Simulation summary

r2SCAN run on CaNi2Cu3 [Cmmm, #65] finished: E_form = -0.1 eV atom⁻¹
r2SCAN run on MoTc2P12 [C2/c, #15] finished: E_form = -0.4 eV atom⁻¹
r2SCAN run on rock-salt NaF [Fm-3m] finished: E_form = -3.0 eV atom⁻¹; vs measured: formation enthalpy -576.5 kJ/mol, or -2.988 eV/atom (rocksalt, 298 K)
r2SCAN+rVV10 run on chalcopyrite-type LiPN2 finished: E_form = -1.0 eV atom⁻¹